Simulation summary

At the MACE-MPA-0 (machine-learned potential) level, tetragonal MnCo<sub>3</sub>Al<sub>2</sub>Ga<sub>2</sub> (P4/mmm, #123) (P4/mmm atomic arrangement with 25% mixed pairs) shows an E − E(P4/mmm order, 8% unlike pairs) of 2.306 meV/atom.